Computed values

GaIn₃Te₄, two-dimensional (2D) nanosheet, +1.5% uniaxial strain along the shortest lattice vector, other dimensions fixed; rSCAN; CBM depth below vacuum 4.2 eV